Computed values

- SnGe3Se4 (space group Pmn21): r2SCAN+rVV10 shortest Ge–Se distance 2.51 angstrom, shortest Sn–Se distance 2.72 angstrom